## non-crystalline Ga-Zn oxide of metal composition Ga:Zn = 5:1, Ga atom (bonded to 4 O; 3.88 Å from the defect) at an O vacancy (charge +2; the missing O was bonded to 3 Ga; nearest metals Ga at 2.2 Å, Ga at 2.4 Å, Ga at 2.5 Å, Ga at 2.5 Å and Ga at 2.8 Å)
r2SCAN results
remark: not checked against measurements; a learned potential made the glass; includes a lasting rearrangement of the glass; without the cell's charged background, about 0.2 eV higher per unit of positive charge; with the core hole its sign may differ
initial-state Ga 1s binding-energy shift (relative to its element's mean in the defect-free film): -0.30 eV
initial-state Ga 1s binding-energy shift (relative to the same atom without the defect): -0.67 eV